First-principles data

* clean Ru(0001), surface Ru atom (bonded to 9 Ru, and to 2 C and Mo of the adsorbate; 0.2 Å above the adsorbate-free surface's top heavy atom; one of 2 alike) beside intact adsorbed Mo(C6H6)2, adsorbate coverage of 0.99 per nm²: r²SCAN on r²SCAN+rVV10 geometries (remark: partly dissociated, with a bond stretched by over 18%; at best metastable, as a reacted form is lower) Bader charge on Ru in the ground state 0.08 e, net Bader charge of the core-ionized ruthenium atom, core-hole charge included -0.21 e